| compound | symmetry | system | method | remark | result |
|---|---|---|---|---|---|
| Cs2 F6 Mg1 Mn1 | P4/mmm, No. 123 | - | DFT-r2SCAN | - | polycrystalline shear modulus in the Voigt-Reuss-Hill approximation 38.42 GPa; Young's modulus (Voigt–Reuss–Hill average) 97.92 GPa; single-crystal elastic constant C11 128.4 GPa; single-crystal elastic constant C12 37.92 GPa; single-crystal elastic constant C13 51.52 GPa; single-crystal elastic constant C33 112.2 GPa |
| CuAlF6 | R-3 | (11-20) surface, 9.7 Å film | DFT-HSE06 | - | magnetic moment per atom 0.12 μ_B/atom |
| Pt3 Se7 Te1 Ti1 | Cm, No. 8 | sheet, 1 ML | HSEsol | doubtful | EA 4.90 eV |
| Na2ScAgCl6 | R3 | neutral Cl vacancy (site 1 of 2), 30-atom cell | mTASK | - | total magnetization of the cell 1 μ_B; maximum site-projected spin moment 0.470 μ_B |
| Fe1 Ga1 Zr1 | P-62m, No. 189 | - | DFT (LDA) | - | electronic DOS in a window of about ±0.4 eV centered on the Fermi energy 0.959 states/eV per atom |
| c-silicon(311) surface | - | 16.4 Å thick hydrogen-passivated film | DFT (LDA) | doubtful: it includes the strain energy of another functional's geometry | surface energy referenced to the bulk and molecular H2 0.269 J m-2 |
| Ti2MnPt2CuAl2 | P-4m2 | neutral Pt vacancy (site 2 of 2), 32-atom cell, from the pure elements | DFT-HSE06 | doubtful: it includes the strain energy of another functional's geometry | energy of formation 4.15 eV |
| Sc4Zn6SiGe | Fmm2 | - | DFT-r2SCAN | doubtful: the cell and its end members may not have kept one structure | mixing energy relative to Sc2Zn3Si and Sc2Zn3Ge in the Fmmm structure 0.011 meV atom⁻¹ |
| Sc4PAsSb2 | P2/m | neutral As-on-P antisite, 32-atom cell | DFT-r2SCAN | - | electronic DOS in a window of about ±0.4 eV centered on the Fermi energy 0.184 states/eV per atom |
| Al17 Si36 Sn1 Sr18 | R3m, No. 160 | - | SOGGA11 | - | electronic DOS in a window of about ±0.4 eV centered on the Fermi energy 0.210 states/eV per atom |
| Ba2Mg4AgAuSi2 | Amm2 | - | DFT (LDA) | - | electronic DOS in a window of about ±0.4 eV centered on the Fermi energy 0.427 states/eV per atom; mixing energy relative to BaMg2AuSi and BaMg2AgSi in the I4mm structure -0.365 meV atom⁻¹ |
| Al5 Ni1 Pt2 Ru2 | P4/mmm, No. 123 | neutral Al-on-Pt antisite (AlPt), relative to the pure elements, supercell of 40 atoms | r²SCAN+SOC | - | energy of formation 1.81 eV |
| Ca1 Ir2 Zr1(110) surface | P4/mmm, No. 123 | t_film = 9.1 Å | DFT-HSE06 | - | work function Φ 3.79 eV |
| V2Ti2O7 | P-1 | (010) surface, 10.0 Å film | r²SCAN+rVV10 | - | magnetic moment per atom 0.36 μ_B/atom |
| Sr2IrAuIn4 | Amm2 | (010) surface, 6.7 Å film | DFT-HSE06 | - | calculated bandgap 0.00 eV |
| Be2 Ru1(10-10) surface | P63/mmc, No. 194 | t_film = 3.7 Å | r²SCAN+SOC | - | electronic DOS in a window of about ±0.2 eV centered on the Fermi energy 0.607 states/eV per atom |
| Pb1 S2 Sn1(010) surface | Pmmn, No. 59 | t_film = 11.7 Å | DFT-r2SCAN | - | ionisation energy 4.36 eV |
| ordered Hf0.75Zr0.25Se0.25Te1.75 | Cm, No. 8 | sheet, thickness of 2 layers | r²SCAN+rVV10 | - | electronic DOS in a window of about ±0.2 eV centered on the Fermi energy 0.134 states/eV per atom |
| Al1 W2 | - | (11-20) film, ≈13-Å-thick layer, film plane {110} in the underlying cubic frame, outermost Al exchanged for Cu | SG4 | - | electronic DOS in a window of about ±0.2 eV centered on the Fermi energy 0.718 states/eV per atom |
| Cr3Pd | Pm-3n | - | DFT-PBEsol | - | formation enthalpy 0.20 eV atom⁻¹ |
| Co1 La1 Ni1 P2 | - | (100) film, about 8 Å thick, with yttrium in place of the outermost lanthanum | DFT-HSE06 | - | electronic DOS in a window of about ±0.2 eV centered on the Fermi energy 0.375 states/eV per atom |
| In1 Pd1 Zr6(100) surface | I4/mmm, No. 139 | t_film = 6.6 Å | DFT-r2SCAN | - | work function Φ 3.82 eV |
| Ge1 S1 Se3 Zr1 | Cmc21, No. 36 | - | PET-OMat-S+D3(BJ) (machine-learned potential) | - | V/N 23.1 Å3/atom |
| TiCoAl4 | Amm2 | (010) surface, 9.8 Å film | DFT-r2SCAN | - | electronic DOS in a window of about ±0.2 eV centered on the Fermi energy 0.629 states/eV per atom |